DFT results

When Li4Sc3NpTe8 [R-3m] is calculated with r²SCAN+rVV10, the hole mass (in the ab plane) is 0.28 m_e and the hole mass (along c) is 13 m_e.